Calculated properties

Q: What does DFT-r2SCAN give for the point defect Fe_i in beta-Si3N4 (ground-state configuration along the migration path) (remark: the supercell may bias an open shell's anisotropy; not checked against measurements)?
A: The lowest principal elastic dipole moment at charge 0 (positive sign: defect expands the lattice) is -0.3 eV, the intermediate eigenvalue of the elastic dipole tensor in charge state 0 (positive for lattice expansion) is -0.3 eV and the highest principal component of the elastic dipole tensor, P_max (charge state 0, positive for expansion of the host) is 8.3 eV.

Task: estimate the DFT-r2SCAN result for an O atom (bonded to 2 In, 1 Ga and 1 Zn; 2.63 Å from the defect) at an O vacancy holding one H (charge +1; as H on metal; the missing O was bonded to 2 In and 2 Zn; nearest metals In at 2.0 Å, Zn at 2.2 Å, In at 2.2 Å, Zn at 2.3 Å and Ga at 3.4 Å) in a-InGaZnO4 at a low density of 5.24 g/cm³ (remark: such values missed their lab check; a learned potential made the glass).
Answer: C_Q(¹⁷O) 2.33 MHz and asymmetry parameter of the nuclear quadrupole interaction 0.59